{"formula": "Hf1 O4 Zr1", "sg": "P4/nbm", "case": "keeping the HfTiO4 lattice", "xc": "HSE06", "computed minimum direct energy gap [eV]": 5.364}